formula	space group	method	enthalpy of formation [eV per atom]
cesium nickel bromide	P63/mmc	r²SCAN+U+rVV10	-1.3